First-principles data

## HfGeSi [Cmcm, orthorhombic]
r2SCAN+rVV10, from the Fermi surface results
mean plasma frequency: 4.06 eV